GW (G₀W₀@PBEsol) gives K2MgCl2I2 (space group I4/mmm) (at 2 GPa) an onset of strong absorption (10 per μm) of 7.321 eV, a reflectance at 589 nm of 7.431 %, a refractive index at 589 nm of 1.750, an extinction coefficient at 589 nm of 0.000, a refractive index at 193 nm of 2.133 and an extinction coefficient at 193 nm of 0.058.

MS0 predicts that RhCu2Al4 (space group Cmmm) has a density of states within about 0.2 eV of the Fermi level of 0.237 states/eV per atom.